Simulation summary

H(i) in Cs2LiNbO4 in Cmc21 was studied in derived from HSE06, and from the study of a defect (r2SCAN, against HSE06's band edges), where its energy of formation of singly positively charged hydrogen with the Fermi energy at the hydrogen donor level equals 1.85 eV. H(i) in Y3Ga5O12 in Ia-3d was studied in derived from HSE06, and from the study of a defect (r2SCAN, against HSE06's band edges), where its energy of formation of singly positively charged hydrogen with the Fermi energy at the hydrogen donor level equals 2.31 eV. Within derived from HSE06, and from a hydrogen-like model (on r2SCAN's band mass), and from the study of a defect (r2SCAN, against HSE06's band edges), interstitial H in BaSr3Ti4O12 in I4mm is found to have an energy of formation of singly positively charged hydrogen with the Fermi energy at the hydrogen donor level of 2.16 eV. Within derived from HSE06, and from the study of a defect (r2SCAN, against HSE06's band edges), interstitial H in rock-salt SrO in Fm-3m is found to have an energy of formation of singly positively charged hydrogen with the Fermi energy at the hydrogen donor level of 2.10 eV.